{"formula": "reaction Cu(P(CH3)3)(acac)* + H* → Cu(P(CH3)3)* + Hacac* on Al-terminated θ-CuAl2(001)", "case": "Hacac: acetylacetone (enol), acac: acetylacetonate", "xc": "harmonic transition-state theory on rev-vdW-DF2", "remark": "this method missed its lab check on barriers; the barrier may be far too high, as the path may not begin at the reactant's lowest pose; probably too high; only an estimate, as no saddle converged", "log10 kb (s⁻¹ per site, unit coverages) at 300 °C": 3.1}
{"formula": "(101)[010] symmetric tilt GB in C11b-structure MoSi2", "xc": "r2SCAN + Landauer transport", "remark": "this method missed its lab check on pure metals' clean boundaries; sensitive to the cell, as the crystal has few channels; may not be converged", "area-specific resistance [fΩ m²]": 3.01, "electron reflection coefficient R (mean) [%]": 27.5, "Landauer conductance per unit cross-sectional area [×10¹⁵ S/m²]": 0.09152}
{"formula": "the gas-phase dissociation SbO2F → SbOF + O", "xc": "r2SCAN-D4//ωB97X-D3(BJ)", "remark": "not checked against measurements", "bond dissociation energy D_0 [eV]": 2.23}
{"formula": "the gas-phase abstraction In(CH3)3 + H → In(CH2)(CH3)2 + H2", "xc": "transition-state theory with Eckart tunneling on r2SCAN-D4//ωB97X-D3(BJ)", "log10 k at 100 °C (high-pressure limit, k in cm³ molecule⁻¹ s⁻¹)": -11.2, "log10 k at 200 °C (high-pressure limit, k in cm³ molecule⁻¹ s⁻¹)": -11.0, "log10 k at 300 °C (high-pressure limit, k in cm³ molecule⁻¹ s⁻¹)": -10.9, "log10 k at 400 °C (high-pressure limit, k in cm³ molecule⁻¹ s⁻¹)": -10.7}
{"formula": "amorphous Si3N4 with 4.3 NH2 and 4.3 NH per 100 Å² of surface", "case": "reaction [C2H3O2]* + Ru(PhEt)(Et-chd) → [C2H3O2]Ru(PhEt)* + Et-chd (Ru(PhEt)(Et-chd) = (1-ethyl-1,4-cyclohexadiene)(ethylbenzene)ruthenium) at a full inhibitor layer of acetic acid (bound by AcOH + NH2* → C2H3O2* + NH3; 4.3 per nm²), 1.16 nm² periodic slab, gas held at 10 Pa", "xc": "transition-state theory on ωB97M-V//r2SCAN+rVV10", "remark": "not checked against measurements; crowded by its periodic images; from a constrained structure, not a true saddle; its edge-sharing tetrahedra may be unusually reactive; one patch of a glass that a learned potential made; the products lie above the transition state; the slab has a lower form; with estimated vibrations", "log10 of the net rate per site in s⁻¹ at 150 °C, ignoring competing reactions": -19.3, "log10 of the net rate per site in s⁻¹ at 250 °C, ignoring competing reactions": -15.4, "log10 of the net rate per site in s⁻¹ at 350 °C, ignoring competing reactions": -12.8}
{"formula": "4H-SiC", "sg": "P63mc", "case": "Mg on Si's site, 4H polytype, quasi-cubic (k) Si site, charge -2, no free-carrier scattering, 1e20 defects/cm³, averaged over directions", "xc": "HSE06 (partly with r2SCAN force constants) + T-matrix and Boltzmann transport", "remark": "the same calculation in r2SCAN missed its lab check on dopants that give free carriers; the defect's scattering is probably a little low", "κ_lat at 300 K with boundary scattering (L = 20 nm) [W/(m K)]": 27.6, "κ_lat at 300 K with boundary scattering (L = 100 nm) [W/(m K)]": 66.6, "κ_lat at 300 K with boundary scattering (L = 1000 nm) [W/(m K)]": 152}
{"formula": "amorphous HfO2 with 6.7 OH per nm²", "case": "trimethylindium adsorbed, 1.19 nm² cell", "xc": "transition-state theory on rev-vdW-DF2//r2SCAN+rVV10", "remark": "not checked against measurements; one patch of a glass that a learned potential made", "Arrhenius E_des for intact molecular desorption at 250 °C [eV]": 0.85, "lg(k_des/s⁻¹), molecular desorption, T = 150 °C": 8.1, "lg(k_des/s⁻¹), molecular desorption, T = 250 °C": 10.1, "lg(k_des/s⁻¹), molecular desorption, T = 350 °C": 11.4, "lg(k_des/s⁻¹), molecular desorption, T = 450 °C": 12.3}
{"formula": "amorphous InGaZnO_x (In/Ga/Zn molar ratio 2/1/2)", "case": "In atom (neighbours O at 2.14, 2.21, 2.24, 2.26 and 2.26 Å; nearest metal Zn at 2.95 Å; 4.81 Å from the defect) at an O vacancy holding one H (charge 0; as H on metal; the missing O was bonded to 3 In and 1 Ga; nearest metals Ga at 1.8 Å, In at 2.4 Å, In at 2.5 Å, In at 2.6 Å and Ga at 3.4 Å)", "xc": "LAK on r2SCAN geometries", "remark": "not checked against measurements; a learned potential made the glass; it may ionize in a larger cell; the isotropic part lacks core polarization; this form is never the stable one in HSE06", "isotropic part of the ¹¹⁵In hyperfine tensor [MHz]": 35.2, "¹¹⁵In A-tensor principal value (smallest by absolute value) [MHz]": 34.4, "middle eigenvalue of the In-115 hyperfine matrix (ordered by magnitude) [MHz]": 34.6, "A_max(¹¹⁵In) (hyperfine principal value of largest magnitude) [MHz]": 36.6}
{"formula": "2×1-reconstructed (100) face of germanium with one hydrogen atom chemisorbed on every dimer atom", "case": "gain peak (mostly the rock of CH3 bonded to N; the 3rd highest in wavenumber of 3 such) in the infrared difference spectrum (after less before, reacting groups only, field normal to the surface, 20 cm-1 line width) of the step Ge-H* + Hf(NMe2)4 → Ge-Hf(NMe2)3* + HNMe2, 1.3 nm² per periodic cell", "xc": "r2SCAN+rVV10", "remark": "the product may have lower forms", "harmonic wavenumber [cm-1]": 1080}
{"formula": "substitutional N on the O site near the amorphous Al2O3/bixbyite In2O3(001) interface", "case": "2.5 Å inside the bixbyite In2O3 layer, measured from interface 1", "xc": "HSE06", "remark": "one site in one model; this method missed its lab check", "+3/0 transition level above the VBM of bixbyite In2O3 [eV]": 1.57, "0/-1 transition level above the VBM of bixbyite In2O3 [eV]": 1.86}
{"formula": "Ge•(Si₂Ge) dangling bond near the relaxed Si0.25Ge0.75(001)/SiO2 boundary", "case": "0.9 Å into the Si0.25Ge0.75 from interface 1, total charge +1, reaction: Ge-H + H on an anion → bare Ge + H2", "xc": "r2SCAN", "remark": "one path at one site in one model; the same calculation in HSE06 missed its lab check", "back-reaction barrier, Eb,rev [eV]": 0.51}
{"formula": "amorphous InGaZnO4 of low density (5.24 g/cm³)", "case": "O atom (bonded to 2 Ga and 1 Zn at 1.83 to 2.06 Å), defect-free, quenched sample 4", "xc": "r2SCAN", "remark": "such values missed their lab check; a learned potential made the glass", "C_Q (e²qQ/h) of ¹⁷O [MHz]": 4.43, "quadrupolar asymmetry parameter ηQ": 0.42}